DFT results

Q: What does r2SCAN+U give for wolframite-type NiMoO4 (P2/c)?
A: The Wulff-shape surface energy Σγ_hkl A_hkl/ΣA_hkl is 0.81 J m-2, the surface area fraction of the dominant form on the equilibrium crystal shape is 26 %, the flatness of the equilibrium crystal habit is 1.17, the Wulff shape elongation is 1.19, the degree of sphericity of the equilibrium crystal habit is 0.92 and the energy of formation of a 5 nm nanocrystal is -1.673 eV per atom.

Task: estimate the HSEsol result for Ba8Bi8AtCl39 (P2).
Answer: calculated VBM–CBM gap 2.90 eV